DFT results

gas-phase reaction Hf(CH3)2Cp2 → Hf(cyclo[CCHCHCHCH])(CH3)Cp + CH4 by transition-state theory on ωB97M-V//PBE0-D3(BJ) with Lindemann falloff (remark: this method missed its lab check on main-group rates) → log10 of the rate constant in s⁻¹ (300 °C, in 100 Pa of N2) -9.3
hydrogen ingress at the stepped (211) face of iridium, the most weakly bound atom of an adsorbed layer of 9.6 H atoms/nm² (7 per cell), with the others left on the surface, from its most stable site on the surface to that up to 2.15 Å deep, no tunneling by r2SCAN+rVV10 + harmonic transition-state theory on rescaled rev-vdW-DF2 geometries and vibrations (remark: not checked against measurements) → log10 of the rate constant in s⁻¹ (200 °C) -2.9, log10 of the rate constant in s⁻¹ (300 °C) -0.1, log10 of the rate constant in s⁻¹ (400 °C) 1.8
methylated silica glass (SiCOH) with three Si atoms for every two methyl groups (simulation cell Si27C18O45H54), reaction Si-CH3 + NH3 → Si-NH2 + CH4 of one molecule with one Si-CH3 bond, at one 1.83 Å bond picked for a low transition state, with the attacked Si bonded to 3 O and 1 C, and the leaving C to 3 H and 1 Si at angles of 110°, 110° and 112° to the bond by transition-state theory on r2SCAN+rVV10 (remark: not checked against measurements; the glass is a bond-switching model; may be several orders of magnitude too high; no tunnelling or back reaction) → log10 of the rate constant in s⁻¹ (once the molecule is beside the bond, 25 °C) -8.7, log10 of the rate per bond in s⁻¹ (in equilibrium with the gas at 1 bar, 25 °C) -23.7
N out-diffusion at the stepped Mo(321) surface, 1.8 N atoms/nm², from its most stable site up to 2.15 Å deep to that on the surface by r2SCAN+rVV10 + harmonic transition-state theory on rescaled rev-vdW-DF2 geometries and vibrations → log10 of the rate constant in s⁻¹ (200 °C) 3.1, log10 of the rate constant in s⁻¹ (300 °C) 4.8, log10 of the rate constant in s⁻¹ (400 °C) 6.0